Calculated properties

molybdenum at the coincidence interface joining Ru(0001) to β-Si3N4(0001), most favorable segregation site, 1 solute per 1.58 nm², supercell with 25:3 surface cells, rotation angle 30°, in-plane strains in Si3N4 of 2.6% and 2.6%
functional: r2SCAN
remark: an idealized interface, with no sites tried inside the Si3N4
shortest Mo–N interatomic distance involving the solute: 2.10 Å
shortest Mo–Ru interatomic distance involving the solute: 2.61 Å
Bader charge of the Mo solute: 1.02 e
on-site moment of the Mo solute by Hirshfeld population analysis: 0.00 μB
atomic volume of the Mo solute (Voronoi): 14.5 Å³